Calculated properties

HSE run on rhombohedral platinum(IV) selenide (R-3m), tungsten atom occupying a platinum lattice site, substituted fraction x = 1/8 (remark: doubtful: a missing or small moment may come from starting with too little spin, or none) finished: calculated HOMO-LUMO energy gap ΔEHL = 0.000 eV
PBEsol0 run on chalcopyrite cadmium silicon diphosphide, vanadium atom occupying a cadmium lattice site, substituted fraction x = 1/10 finished: calculated HOMO-LUMO energy gap ΔEHL = 1.922 eV, total spin moment per cell = 3 μB, maximum atom-resolved spin moment = 2.478 μB
MS-PBEl run on alpha2-trititanium aluminide, zinc atom occupying a titanium lattice site, substituted fraction x = 1/18 finished: calculated HOMO-LUMO energy gap ΔEHL = 0.000 eV
HSE run on cubic AlCoMn2 (F-43m), silver atom occupying a manganese lattice site (next to 4 Al and 4 Mn), x_Ag = 25% (remark: doubtful: the moment doesn't fit the electron count, so bands are partly filled on this k-mesh) finished: calculated HOMO-LUMO energy gap ΔEHL = 0.000 eV, total spin moment per cell = 14.87 μB, maximum atom-resolved spin moment = 4.004 μB
SOGGA run on orthorhombic ZrCuKSe3 (Cmcm), bismuth atom occupying a selenium lattice site (3-fold site), substituted fraction x = 1/18 finished: calculated HOMO-LUMO energy gap ΔEHL = 0.000 eV
DFT-LDA run on tetragonal cadmium thiochromite (I41/amd), aluminum atom occupying a cadmium lattice site, substituted fraction x = 1/4 (remark: doubtful: the moment doesn't fit the electron count, so bands are partly filled on this k-mesh) finished: calculated HOMO-LUMO energy gap ΔEHL = 0.000 eV
HISS run on BaRh2F12 (P-1), Cl substituting for F (site 2 of 6), 1 in 24 finished: calculated HOMO-LUMO energy gap ΔEHL = 1.825 eV, total spin moment per cell = 8 μB, maximum atom-resolved spin moment = 1.235 μB
OFR2 run on Pb4Sn4S7Se (Pm), neutral S vacancy (site 7 of 7), 32-atom cell finished: calculated HOMO-LUMO energy gap ΔEHL = 0.000 eV